Ba3N8O6P6 in P-3, trigonal by PBEsol -> formation energy -1.71 eV per atom